dissociation step Mo(PF3)6(a) → Mo(PF3)5(a) + PF3(a) on the Si-terminated (10-11) slab of hexagonal MoSi2 by rev-vdW-DF2 (remark: this method puts whole depositions too far uphill) => reaction energy (each species adsorbed separately) -0.66 eV